Formula; System; Method; Remark; Log10 of the prefactor of the reaction from the adsorbed state in s⁻¹ (250 °C); Log10 of the rate constant of the reaction from the adsorbed state in s⁻¹ (250 °C)
amorphous HfO2 with 6.7 OH per nm²; "reaction HfCl4 → HfCl3* + Cl* at a full inhibitor layer of methanethiol (bound by MeSH + OH* → CH3S* + H2O; 3.3 per nm²), less one molecule per cell,, 1.19 nm² cell, gas at 10 Pa"; transition-state theory on r2SCAN+rVV10; "not checked against measurements; one patch of a glass that a learned potential made; with estimated vibrations"; 12.3; 5.0